Simulation summary

With PBEsol+D3(BJ), we obtain for ordered Al0.5In0.5GaO3 (R3) (remark: doubtful: it includes the strain energy of another functional's geometry) an energy of mixing ΔE_mix (reference states: InGaO3 and AlGaO3, both in space group R32) of 0.150 meV atom⁻¹.